gaseous TiF2(NMe2), name: (dimethylamido)difluorotitanium by binary-encounter-Bethe (BEB) theory on Hartree-Fock orbitals with an ωB97M-V threshold (remark: not checked against measurements; Hartree-Fock's electronic state may differ from DFT's) → total cross section for ionization by electron impact at 50 eV 10.6 Å², total cross section for ionization by electron impact at 70 eV 11.9 Å², total cross section for ionization by electron impact at 100 eV 12.1 Å², total cross section for ionization by electron impact at 200 eV 10.3 Å², total cross section for ionization by electron impact at 500 eV 6.46 Å², total cross section for ionization by electron impact at 1000 eV 4.02 Å²
gas-phase dissociation SnMe2Br2⁻ → SnMe2Br⁻ + Br by ωB97M-V//ωB97X-D3(BJ) (remark: not checked against measurements) → ΔE of dissociation at 0 K 2.36 eV